Simulation summary

Formula & Symmetry & Method & Shear modulus μ [GPa] & Young modulus [GPa] \\
\hline
ScHf2NbN4 & Cmmm & r2SCAN & 168 & 419 \\
Ti4B2N3 & P-3m1, No. 164 & r2SCAN & 211 & 506 \\
V2CAs MAX phase & - & r2SCAN & 130 & 324 \\
NaLi2PO4 & Pmn21, No. 31 & r2SCAN & 38 & 97 \\
Zr5Zn4 & I4/mmm, No. 139 & r2SCAN & 50 & 131 \\
Mg5Al16O3 & I4/mmm, No. 139 & PBEsol & 37 & 96 \\
LaSmZr2O7 & Imma & r2SCAN & 93 & 236 \\
RbCdInSe3 & C2/c & r2SCAN+rVV10 & 10 & 27 \\
NaY6Bi2MgTe6 & P3m1, No. 156 & r2SCAN+rVV10 & 22 & 57 \\
ZnGaTiN3 & P21, No. 4 & r2SCAN & 75 & 198 \\
TiSiO4 & Cmmm & r2SCAN & 161 & 403 \\
Nb2V3Si & P63/mmc, No. 194 & r2SCAN & 78 & 207 \\